Simulation summary

Within r²SCAN, at 300 K with vibrations, YPd<sub>3</sub>Se<sub>4</sub> (space group Pm-3n, no. 223) is found to have a phonon-corrected volume V at 300 K from the r2SCAN meta-GGA of 21.54 A^3/atom. Within r²SCAN, at 300 K with vibrations, Zr<sub>2</sub>NbAl (space group Cmcm, no. 63) is found to have a phonon-corrected volume V at 300 K from the r2SCAN meta-GGA of 19.97 A^3/atom. Within r²SCAN, at 300 K with vibrations, Sc<sub>9</sub>Al<sub>3</sub>O<sub>2</sub> (space group P-3m1, no. 164) is found to have a phonon-corrected volume V at 300 K from the r2SCAN meta-GGA of 18.50 A^3/atom. Within r²SCAN, at 300 K with vibrations, Ca<sub>3</sub>ZnAl<sub>6</sub>O<sub>13</sub> (space group R3m, no. 160) is found to have a phonon-corrected volume V at 300 K from the r2SCAN meta-GGA of 14.20 A^3/atom.